DFT results

Q: What does r2SCAN50 give for MgCu2GeSeTe3 [Cm]?
A: The calculated band gap is 3.17 eV.

Q: What does hybrid DFT (HSE06) give for ordered Mg0.2Hg0.8Se [R3m] (keeping the MgCd4Se5 lattice)?
A: The calculated band gap is 0.28 eV.